Computed values

Within DFT-HSE06, Y$_{4}$GeBiTe$_{2}$ (P2/m) is found to have an elastic Debye temperature of 267.2 K. YTiVIr$_{2}$ (F222) was studied in DFT-r2SCAN, where its elastic Debye temperature equals 284.8 K. KTaN$_{2}$ (I$\bar{4}$2d) was studied in DFT-PBEsol, where its elastic Debye temperature equals 283.9 K. Within DFT-PBEsol, InGa$_{2}$As$_{2}$Sb (Imm2) is found to have an elastic Debye temperature of 266.3 K. Within DFT-PBEsol, CdSnO$_{3}$ (R3c) is found to have an elastic Debye temperature of 446.8 K. Within PET-OMat-S (machine-learned potential), HfTi$_{5}$Ni$_{4}$Zn$_{2}$ (I4/mmm) is found to have an elastic Debye temperature of 238.8 K. Cs4CuAgAs2 (C2/m, monoclinic) was studied in DFT-HSE06, where its elastic Debye temperature equals 105.0 K. Pd$_{8}$SnAs$_{2}$ (P$\bar{1}$) was studied in DFT-PBEsol, where its elastic Debye temperature equals 270.1 K. Within DFT-PBEsol, Zr$_{6}$C$_{5}$O (C2/m) is found to have an elastic Debye temperature of 713.3 K. Within DFT-r2SCAN, PbGe3O8 (P2) is found to have an elastic Debye temperature of 556.0 K. Within DFT-PBEsol, Ag$_{8}$Sn$_{3}$ (C2/m) is found to have an elastic Debye temperature of 188.2 K. Ge$_{9}$C (Imm2) was studied in PET-MAD-S 1.6 (machine-learned potential), where its elastic Debye temperature equals 364.1 K. Ti$_{2}$TaSb (P4/mmm) was studied in DFT-PBEsol, where its elastic Debye temperature equals 372.4 K. PdPt$_{2}$Al (P4/mmm) was studied in EAM (force field), where its elastic Debye temperature equals 274.2 K. PbSnSTe (Cm) was studied in DFT-PBEsol, where its elastic Debye temperature equals 196.4 K. Within DFT-PBEsol, CaZnAsH (R$\bar{3}$m) is found to have an elastic Debye temperature of 403.5 K. Ca$_{2}$ZnNSb (P2$_{1}$/m) was studied in MACE-MPA-0 (machine-learned potential), where its elastic Debye temperature equals 286.5 K. Within DFT-PBEsol, WMoGeSi$_{3}$ (Cmcm) is found to have an elastic Debye temperature of 625.0 K. AgInTeSe (I2$_{1}$2$_{1}$2$_{1}$) was studied in DFT-PBEsol, where its elastic Debye temperature equals 166.3 K. MgHg2STeSe (P1, #1) was studied in DFT-HSE06, where its elastic Debye temperature equals 175.6 K. Ga$_{6}$P$_{5}$As (C2) was studied in GFN1-xTB (tight binding), where its elastic Debye temperature equals 359.3 K. Within DFT-r2SCAN, La$_{2}$Cd$_{3}$Ga$_{2}$ (C2/m) is found to have an elastic Debye temperature of 227.5 K. Sc$_{2}$IrPt$_{3}$ (R$\bar{3}$m) was studied in DFT-PBEsol, where its elastic Debye temperature equals 329.0 K. Within DFT-PBEsol, Y3CoTe (P21/m) is found to have an elastic Debye temperature of 263.4 K. ZnAlNO (Pca2$_{1}$) was studied in DFT-PBEsol, where its elastic Debye temperature equals 605.9 K. La$_{3}$GaAl$_{4}$O$_{12}$ (Cm) was studied in MACE-MPA-0+D3(BJ) (machine-learned potential), where its elastic Debye temperature equals 458.3 K. PtNiSb$_{4}$ (P2/m) was studied in DFT-PBEsol, where its elastic Debye temperature equals 266.7 K. Within DFT-PBEsol, Hf2Nb2C3 (C2/m) is found to have an elastic Debye temperature of 522.4 K. PdPtNi$_{2}$Si$_{2}$ (P2$_{1}$/m) was studied in MACE-MPA-0 (machine-learned potential), where its elastic Debye temperature equals 307.0 K. LuBiO$_{4}$ (P2$_{1}$/c) was studied in DFT-PBEsol, where its elastic Debye temperature equals 336.9 K. Within DFT-PBEsol, Ta$_{2}$VO$_{6}$ (C2/m) is found to have an elastic Debye temperature of 392.9 K. Within DFT-PBEsol, Sc5CO5 (C2/m) is found to have an elastic Debye temperature of 772.2 K.